{"formula": "ruthenium interstitial in amorphous HfSiO4", "case": "net charge +2, mean of the cells", "xc": "DD-PBE0 on r2SCAN geometries", "remark": "not checked against measurements; a learned potential made the glass", "barrier to diffuse 10 Å from its lowest-energy site [eV]": 2.17}
{"formula": "borosilicate glass (4 B : 15 Si) with a single Na interstitial", "case": "net charge +1, mean of the cells", "xc": "HSE06 on r2SCAN geometries", "remark": "not checked against measurements; the glass is a bond-switching model", "barrier to diffuse 10 Å from its lowest-energy site [eV]": 0.49}